We ran r²SCAN on Mn2AuGe2 (Pmma) and found that its mean Bader basin volume (Mn) is 11.6 Å³, its mean Bader basin volume (Au) is 20.2 Å³ and its mean Bader basin volume (Ge) is 19.1 Å³.

We ran r²SCAN on Cr2MnGaN (Pmm2) and found that its mean Bader basin volume (Cr) is 11.5 Å³, its mean Bader basin volume (Mn) is 11.5 Å³, its mean Bader basin volume (Ga) is 18.5 Å³ and its mean Bader basin volume (N) is 9.7 Å³.

We ran r2SCAN+U on BaCu(SeO3)2 (Pmn21) and found that its mean Bader basin volume (Ba) is 24.2 Å³, its mean Bader basin volume (Cu) is 10.2 Å³, its mean Bader basin volume (Se) is 16.9 Å³ and its mean Bader basin volume (O) is 14.9 Å³.

We ran r2SCAN+rVV10 on Na2BaVSe4 (I-42m) and found that its mean Bader basin volume (Na) is 10.4 Å³, its mean Bader basin volume (Ba) is 28.9 Å³, its mean Bader basin volume (V) is 11.4 Å³ and its mean Bader basin volume (Se) is 40.6 Å³.

When AgPb2Cl6 (P4_2/mnm) is calculated with r2SCAN+rVV10, the mean Bader basin volume (Ag) is 17.3 Å³, the mean Bader basin volume (Pb) is 23.5 Å³ and the mean Bader basin volume (Cl) is 32.7 Å³.

We ran r²SCAN on Ti5Ga2Sn (I4/mcm) and found that its mean Bader basin volume (Ti) is 13.2 Å³, its mean Bader basin volume (Ga) is 21.9 Å³ and its mean Bader basin volume (Sn) is 29.7 Å³.

When YPd2Au6 (C2/m) is calculated with r²SCAN, the mean Bader basin volume (Y) is 13.0 Å³, the mean Bader basin volume (Pd) is 17.0 Å³ and the mean Bader basin volume (Au) is 18.9 Å³.

When Y3ZnC3 (Pmma) is calculated with r2SCAN+rVV10, the mean Bader basin volume (Y) is 16.0 Å³, the mean Bader basin volume (Zn) is 27.6 Å³ and the mean Bader basin volume (C) is 16.1 Å³.